Q: What does HSE06 hybrid DFT give for Si2GeO6 (space group C222)?
A: The computed band gap is 6.56 eV.

Task: estimate the HSE06@PBE result for HfZrSe4 (space group P21/m) ([100] axis strained uniaxially by -1%).
Answer: computed band gap 1.49 eV

Task: estimate the r2SCAN meta-GGA result for PbTaNb2O6 (space group Amm2).
Answer: computed band gap 0.00 eV

In experiments on BiOCl (P4/nmm), the band gap is 3.4 eV (matlockite (PbFCl type), approximate).
Task: estimate the HSE06@PBE result for tetragonal bismuth oxychloride (space group P4/nmm).
Answer: computed band gap 3.63 eV

Q: What does PBE0@PBE give for a sheet of CaHBr?
A: The computed band gap is 6.23 eV.

Q: What does SCAN give for SnGeSe2 (space group Pmc21) (on the lattice of SnGeS2)?
A: The computed band gap is 0.27 eV.

Task: estimate the DFT (PBE) result for an isolated sheet of BiSbTe3 (biaxial in-plane strain ε = +1.6%).
Answer: computed band gap 0.66 eV

Q: What does AM05 give for LaLu2SbO6 (space group R32)?
A: The computed band gap is 1.05 eV.